Computed values

Crystal  System  Functional  Remark  out-of-plane IR intensity per cell [km/mol]
SiO2(101) (α-cristobalite, 4.9 single silanols/nm²)  band of the antisymmetric deformation of CH3 bonded to N (2 modes per cell) at the reacting site after the step O-HfCl3* + MeNH2 → O-HfCl2(NHMe)* + HCl (earlier: HfCl4 binds at O-H and loses Cl as HCl), 1.6 nm² cell  rev-vdW-DF2  not checked against measurements; the product may have lower forms  6.6